compound & symmetry & case & functional & remark & result \\
\hline
amorphous In-Ga-Zn oxide (In:Ga:Zn = 2:1:2) & - & O atom (of those within 4 Å) whose 1s level changes most at an O vacancy (charge 0) & r2SCAN with half a core hole & such values missed their lab check; a learned potential made the glass; some sites may ionize in a larger cell; some sites include a lasting rearrangement of the glass & onset of the O K-edge absorption (where the cross-section reaches 0.25 Mb, with 1 eV broadening, calibrated to ZnO's measured peak, mean over the 3 sites where it's bonded to 1 In and 2 Ga) 531.84 eV; centroid of the O K-edge absorption (over 528 to 548 eV, with 1 eV broadening, calibrated to ZnO's measured peak, mean over 27 sites) 538.74 eV; centroid of the O K-edge absorption (over 528 to 548 eV, with 1 eV broadening, calibrated to ZnO's measured peak, lowest of 27 sites) 538.15 eV; centroid of the O K-edge absorption (over 528 to 548 eV, with 1 eV broadening, calibrated to ZnO's measured peak, highest of 27 sites) 539.44 eV; scatter (1σ) of the centroid of the O K-edge absorption (over 27 sites) 0.35 eV \\
wurtzite CdSe (P63mc) with Ga on 6.25% of the Cd sites (1.1×10²¹ cm⁻³) & - & periodic array of neutral dopants, at the undoped r2SCAN+rVV10 lattice, no spin-orbit coupling & DFT-r2SCAN & not checked against measurements; the mass is rough, as the band is strongly mixed & band velocity relative to the undoped band's (corrected for the array's band folding, at the Fermi surface) 0.98 \\
second intermediate in the aqueous cleavage of the Si-O bond of Si(OSiH$_{3}$)(OH)$_{2}$-OSiH$_{3}$ (a cluster model of SiO$_{2}$) by acid hydrolysis with H$_{3}$O⁺ & - & 6 further explicit waters, etchant at 1 mol/L, associative path; at this point: adduct & ωB97M-V/SMD//B3LYP-D4 & - & Si-O Wiberg bond order (bond to the leaving group) 0.41; intrinsic atomic orbital charge on the central Si 1.88 e; intrinsic atomic orbital charge on the leaving O -0.84 e \\
polar orthorhombic (Pca21) ZrO$_{2}$ with Sr on 6.25% of the cation sites and compensating vacancies on 3.12% of the O sites & - & on a (111) polar-phase template at 0% epitaxial strain, in its own energetically favored orientation, one Zr$_{30}$Sr$_{2}$O$_{62}$ quasirandom configuration & r2SCAN+rVV10 & not checked against measurements & shortest edge of the pseudocubic cell 5.066 Å; middle edge of the pseudocubic cell 5.135 Å; longest edge of the pseudocubic cell 5.292 Å \\
V2AlC & P63/mmc & interstitial Cd & optB86b-vdW on r2SCAN geometries & not checked against measurements; it pushes an atom of Al off its site & solution energy (against bulk Cd) 4.49 eV \\
amorphous In-Zn mixed oxide with a molar In-to-Zn ratio of 5:1 & - & O atom (neighbours Zn at 2.04 Å (which has 4 O), In at 2.07 Å (5 O), In at 2.16 Å (6 O), In at 2.52 Å (6 O); 2.38 Å from the defect) at an O vacancy (charge +2; the missing O was bonded to 4 In; nearest metals In at 2.4 Å, In at 2.4 Å, In at 2.5 Å, In at 2.6 Å and Zn at 3.7 Å), broadening = 1 eV, energy calibrated to expt. ZnO peak & LAK with a full core hole on r2SCAN geometries & such values missed their lab check; a learned potential made the glass & onset of the O K-edge absorption (where the cross-section reaches 0.25 Mb) 530.93 eV; centroid of the O K-edge absorption (over 528 to 548 eV) 538.38 eV; peak energy of the O K-edge absorption (1st of 4 peaks) 532.9 eV; peak energy of the O K-edge absorption (2nd of 4 peaks) 535.5 eV; peak energy of the O K-edge absorption (3rd of 4 peaks) 539.9 eV; peak energy of the O K-edge absorption (4th of 4 peaks) 544.8 eV \\
amorphous In-Zn oxide (In:Zn = 2:1) & - & O atom (bonded to 3 In and 1 Zn; 3.88 Å from the defect) at an O vacancy (charge +2; the missing O was bonded to 2 In and 1 Zn; nearest metals In at 2.1 Å, Zn at 2.4 Å, In at 3.0 Å, Zn at 3.0 Å and In at 3.2 Å) & DFT-r2SCAN & not checked against measurements; a learned potential made the glass; includes a lasting rearrangement of the glass; without the cell's charged background, about 0.2 eV higher per unit of positive charge; with the core hole its sign may differ & initial-state O 1s binding-energy shift (relative to its element's mean in the defect-free film) 0.18 eV; initial-state O 1s binding-energy shift (relative to the same atom without the defect) 0.01 eV \\
structurally rearranged, initially clean (001) face of monoclinic ZrO$_{2}$ that has adsorbed 5.6 HF molecules per square nanometer & - & 1.07 nm² supercell & rev-vdW-DF2//r2SCAN+rVV10 & a rebuilt layer, which a real surface needn't reach & shift of the vacuum level from the unmodified surface (against the potential deep in the slab) -0.64 eV \\
CHNH* fragmentation step giving CH* + NH* on a RuAl(110) slab with an Al/Ru mixed termination & - & - & RPBE//rev-vdW-DF2 & - & activation barrier from the adsorbed reactant 0.88 eV \\
near-interface oxygen vacancy in a-HfO$_{2}$/a-SiO$_{2}$, structural model 2 & - & 5.3 Å into the amorphous SiO2 from interface 1, total charge 0, reaction: Si-Si + HF → Si-F + H-Si & DFT-r2SCAN & one path at one site in one model; not checked against measurements & energy of the initial state relative to the neutral site alone and HF in the gas -0.35 eV; energy of the transition state relative to the neutral site alone and HF in the gas 0.86 eV; energy of the final state relative to the neutral site alone and HF in the gas -2.50 eV \\
Q³ α-cristobalite SiO$_{2}$(101) surface (4.9 SiOH nm⁻²) & - & band of the Hf-N stretch of N bonded to two C and Hf (mixed with the rock of CH3 bonded to N; symmetric N-C stretch of CH3 bonded to N; the higher in wavenumber of 2 such; one mode per cell) at the reacting site before the step O-Hf(C5H5)(NMe2)2* → O-HfH(C5H5)(NMe2)* + MeN=CH2 (earlier: HfCp(NMe2)3 binds at O-H and loses NMe2 as HNMe2), 1.6 nm² surface cell & DFT-PBEsol & not checked against measurements & infrared intensity (per cell, field normal to the surface) 0.6 km/mol \\
V2N & P-31m & In on N's site, the lowest of the inequivalent sites, rich limits set by the pure elements or spontaneous vacancies, ignoring other compounds & PBEsol on r2SCAN geometries & not checked against measurements & solution energy (V-rich, In from bulk In) 6.35 eV; solution energy (N-rich, In from bulk In) 9.73 eV \\